DFT results

cyclo[CCCH2CH2CCCHCH](ads) + O(ads) → cyclo[CCCH2CHCCCHCH](ads) + OH(ads) on Ir(100)
functional: optB88-vdW//rev-vdW-DF2
remark: the same calculation in rev-vdW-DF2 missed its lab check
activation barrier from the separately adsorbed reactants: 1.21 eV

the reaction HfBr4* + H* → HfBr3* + HBr* on Hf/N-terminated HfN(100)
functional: RPBE//rev-vdW-DF2
remark: freeing the products takes more than this barrier; a reactant or product has no intact minimum
activation barrier from the separately adsorbed reactants: 3.28 eV

step Rh(CH2CHCH2)(CO)2* + O* → Rh(CH2CHCH2)(CO)* + CO2* on Rh(211) with a preadsorbed O coverage of 7.5 nm⁻², 1.07 nm² surface supercell
functional: optB88-vdW//rev-vdW-DF2
remark: the same calculation in rev-vdW-DF2 missed its lab check on clean surfaces' barriers; the layer rearranges into a higher form than its reference, and a lower one may exist; the barrier may be too low, as DFT didn't follow the whole path; DFT didn't follow the whole path
activation barrier from the separately adsorbed reactants: 1.34 eV

the reaction Ti(N(CH3)2)2Cl2* + H* → Ti(N(CH3)2)2Cl* + HCl* on Si-terminated C54-TiSi2(111) precovered with 13.9 H per nm², 1.36 nm² cell
functional: RPBE//rev-vdW-DF2
remark: the surface itself rearranges; the barrier may be too high, as the path starts above the reactants' lowest state; the layer rearranges into a higher form than its reference, and a lower one may exist; may include a further rebuilding of the surface
activation barrier from the separately adsorbed reactants: 2.36 eV

reaction H2* + I* → HI* + H* on Al/Sc-terminated Al3Sc(111) precovered with 6.0 I per nm², 1.16 nm² surface supercell
functional: optB88-vdW//rev-vdW-DF2
remark: the same calculation in rev-vdW-DF2 missed its lab check on clean surfaces' barriers; the barrier may be too high, as the path starts above the reactants' lowest state
activation barrier from the separately adsorbed reactants: 1.13 eV
reverse activation barrier from the separately adsorbed products: 0.54 eV

reaction MoCp(CO)2(NO)* + O* → MoCp(CO)(NO)* + CO2* on Mo(110) precovered with 4.6 O per nm², 1.75 nm² surface supercell
functional: RPBE//rev-vdW-DF2
remark: the barrier may be too high, as the path starts above the reactants' lowest state
activation barrier from the separately adsorbed reactants: 3.09 eV

reaction ZrCp2Cl2* + AlI2* → ZrCp2Cl* + AlClI2* on Al-terminated D023-ZrAl3(110)
functional: optB88-vdW//rev-vdW-DF2
remark: the same calculation in rev-vdW-DF2 missed its lab check; a lower minimum lies just before the saddle; the top lies below the separated reactants or products
activation barrier from the separately adsorbed reactants: -0.14 eV

the reaction Al(CH3)* + H* → Al* + CH4* on Al/Ru-terminated RuAl(110)
functional: rev-vdW-DF2
remark: this method missed its lab check
activation barrier from the separately adsorbed reactants: 1.70 eV

surface step Co(CH2CHCH2)(CO)3* + H* → Co(CO)3* + CH3CHCH2* on the (0001) face of cobalt
functional: RPBE//rev-vdW-DF2
remark: a ligand is bound by another atom than usual
activation barrier from the separately adsorbed reactants: 1.16 eV

surface step Al(CH3CH(CH2)CH3)* + H* → Al* + CH3CH(CH3)CH3* on the Al-terminated NiAl(100) surface
functional: rev-vdW-DF2
remark: this method missed its lab check
activation barrier from the separately adsorbed reactants: 1.84 eV

reaction Ru(CH3)Cp(CO)2* + O* → Ru(CH3)Cp(CO)* + CO2* on Ru(0001) precovered with 10.1 O per nm², 1.59 nm² surface supercell
functional: r2SCAN+rVV10//rev-vdW-DF2
remark: the same calculation in rev-vdW-DF2 missed its lab check on clean surfaces' barriers; the barrier may be too high, as the path starts above the reactants' lowest state; the barrier may be too low, as DFT didn't follow the whole path; DFT didn't follow the whole path
activation barrier from the separately adsorbed reactants: 2.17 eV

HfSi(210) surface step from NH3* + F* to NH2* + HF* (reaction on the Si-terminated slab, bulk cell b < c < a)
functional: RPBE//rev-vdW-DF2
activation barrier from the separately adsorbed reactants: 2.10 eV

reaction NH* + O* → OH* + N* on Al/Cu-terminated η2-CuAl(001) (axes b < c < a)
functional: optB88-vdW//rev-vdW-DF2
remark: the same calculation in rev-vdW-DF2 missed its lab check
activation barrier from the separately adsorbed reactants: 1.55 eV

surface step Ni(CH2CHCH2)2* + O* → Ni(CH2CHCH2)* + CH2CHCH2O* on the (111) face of nickel
functional: rev-vdW-DF2
remark: this method missed its lab check; the saddle is only one stage's, and another may be higher; DFT didn't follow the whole path
activation barrier from the separately adsorbed reactants: 1.31 eV

TiBr4* + Al* → TiBr3* + AlBr* on Al-terminated Al3Ti(110) with an Al precoverage of 17.1 per nm², 1.4 nm² surface supercell
functional: RPBE//rev-vdW-DF2
remark: the surface itself rearranges; the layer rearranges into a higher form than its reference, and a lower one may exist; the path may rise further; only an estimate, as no saddle converged; the top lies below the separated reactants or products
activation barrier from the separately adsorbed reactants: -0.18 eV

reaction CuI* + Al* → AlI* + Cu* on Al-terminated θ-CuAl2(001) precovered with 15.7 Al per nm², 1.46 nm² surface supercell
functional: r2SCAN+rVV10//rev-vdW-DF2
remark: the same calculation in rev-vdW-DF2 missed its lab check on clean surfaces' barriers; the surface itself rearranges; it may split as it lands; the barrier may be too low, as DFT didn't follow the whole path; DFT didn't follow the whole path
activation barrier from the separately adsorbed reactants: 0.48 eV

reaction SiH4* + Br* → SiH3* + HBr* on Mo/Si-terminated tetragonal MoSi2(110)
functional: r2SCAN+rVV10//rev-vdW-DF2
remark: the same calculation in rev-vdW-DF2 missed its lab check; the top lies below the separated reactants or products
activation barrier from the separately adsorbed reactants: 1.33 eV

reaction RhCl(CO)2* + H* → Rh(CO)2* + HCl* on Si-terminated MnP-type RhSi(011) (axes b < a < c) precovered with 12.6 H per nm², 1.58 nm² surface supercell
functional: r2SCAN+rVV10//rev-vdW-DF2
remark: the same calculation in rev-vdW-DF2 missed its lab check on clean surfaces' barriers; the layer rearranges into a higher form than its reference, and a lower one may exist; it may split as it lands
activation barrier from the separately adsorbed reactants: 1.53 eV